When the Y-Ti-Cu compound YTiCu6 [#25] is calculated with DFT (PBEsol), the volume per atom is 14.0 A^3/atom.
When the (10-10) surface plane of Rh-Ni-Zn compound Rh2NiZn3 [#164] (10.8 Å thick) is calculated with BEEF-vdW, the DOS within ~0.2 eV of E_F is 0.703 states/eV per atom.
When a Pb dopant on a Sc site (PbSc) in cesium scandium sulfide CsScS2 [#166] (1 of 7 replaced) is calculated with r2SCAN meta-GGA, the lattice parameter a is 3.927 Å, the cell length c is 23.90 Å, the mean dopant-site bond length (CN = 6) is 2.816 Å and the relative variation of the volume per atom is 2.587 %.
When the Ta-Mo compound Ta5Mo [#12] is calculated with DFT (PBEsol), the DOS within ~0.4 eV of E_F is 1.106 states/eV per atom.
We ran DFT (PBEsol) on neutral interstitial H (H_i) in InGaBP3 [#8] (36-atom supercell) (remark: doubtful: the moment doesn't fit the electron count, so bands are partly filled on this k-mesh) and found that its total spin moment per cell is 0.678 μ_B and its maximum site-projected spin moment is 0.167 μ_B.
We ran HSE06 hybrid DFT on the (11-20) surface plane of manganese tin fluoride Mn2SnF6 [#162] (5.5 Å thick) and found that its E_vac − E_VBM is 6.76 eV.
We ran r2SCAN meta-GGA on the (10-10) surface plane of scandium cobalt germanide ScCoGe [#189] (22.0 Å thick) and found that its DOS within ~0.2 eV of E_F is 0.615 states/eV per atom.
We ran r2SCAN meta-GGA on a neutral Sb vacancy in Ni2SnSb [P-6m2] (32-atom cell, from the pure elements) and found that its defect formation energy is 2.74 eV.
When Ti2N2S [P63/mmc] is calculated with SG4, the DOS within ~0.4 eV of E_F is 0.058 states/eV per atom.
When the (010) surface plane of gallium niobium oxide GaNbO4 [#30] (9.3 Å thick) is calculated with SevenNet-l3i5 (machine-learned potential), the surface energy is 1.05 J/m².
When a Pb dopant on an Al site (PbAl) (next to 6 Al, 2 Cu, 1 Mo and 3 W) in W-Mo-Cu-Al compound W3MoCu2Al10 [#123] (1 of 20 replaced) is calculated with r2SCAN meta-GGA, the lattice parameter a is 5.356 Å, the cell length c is 8.255 Å, the mean dopant-site bond length (CN = 12) is 2.856 Å and the relative variation of the volume per atom is 2.203 %.
We ran HSE06 hybrid DFT on the strontium ruthenium rhodium phosphide SrRuRhP2 [#119] and found that its DOS within ~0.2 eV of E_F is 0.251 states/eV per atom.